PtPd₂Ni₂ in R-3m, (0001) surface, slab: large / DFT (r2SCAN) / adsorption energy of H by r2SCAN: -0.20 eV / adsorption energy of OOH by r2SCAN: 3.84 eV / adsorption energy of H less that of OOH by r2SCAN: -4.04 eV